Calculations on RhCu8 (I4/mmm) with LDA yield a DOS near EF (about ±0.4 eV) of 0.471 states/eV per atom.
With rev-vdW-DF2, we obtain for the neutral Cu_i defect in CuCo2Te4 (I41/amd, #141) (28-atom cell) a DOS near EF (about ±0.4 eV) of 0.462 states/eV per atom.
Calculations on Ti10CuSb5 (C2, #5) with HSE06 yield a DOS near EF (about ±0.4 eV) of 0.546 states/eV per atom.
Calculations on the Fe_Ni defect in nickel diselenide (I41/amd, #141) (1 in 8) with HSE06 yield a DOS near EF (about ±0.4 eV) of 0.220 states/eV per atom, a spin polarisation near the Fermi level of -29.86 %, a net magnetic moment of the simulation cell (spin only) of 1.182 Bohr magnetons and a maximum local spin moment of 1.489 Bohr magnetons.
With MS-B86bl, we obtain for NbNi2Zn3 (P4/mmm, #123) a DOS near EF (about ±0.4 eV) of 0.534 states/eV per atom.
Calculations on PdNi5Te8 (F-43m, #216) with mBEEF yield a DOS near EF (about ±0.4 eV) of 0.567 states/eV per atom.
With WC, we obtain for Co3Cu4 (R-3m, #166) a DOS near EF (about ±0.4 eV) of 0.903 states/eV per atom, a spin polarisation near the Fermi level of -60.86 % and a maximum local spin moment of 1.590 Bohr magnetons.
With r2SCAN, we obtain for A15 Nb3Pb a DOS near EF (about ±0.4 eV) of 1.102 states/eV per atom.
Calculations on the Pb_Sn defect (site 1 of 2) in Mg2Sn5 (P4/mbm, #127) (5% Pb) with HSE06 (remark: doubtful) yield a DOS near EF (about ±0.4 eV) of 0.419 states/eV per atom.
Calculations on Zr4CoGa (P4/mcc, #124) with vdW-DF3-opt1 yield a DOS near EF (about ±0.4 eV) of 1.281 states/eV per atom.
With PBEsol, we obtain for a neutral Ag vacancy (site 5 of 5) in Ag14InSn (P4/mmm) (32-atom cell) a DOS near EF (about ±0.4 eV) of 0.287 states/eV per atom.
With r2SCAN, we obtain for MnAgIn2Se4 (I-42m, #121) a DOS near EF (about ±0.4 eV) of 0.310 states/eV per atom, a spin polarisation near the Fermi level of -28.43 % and a maximum local spin moment of 4.368 Bohr magnetons.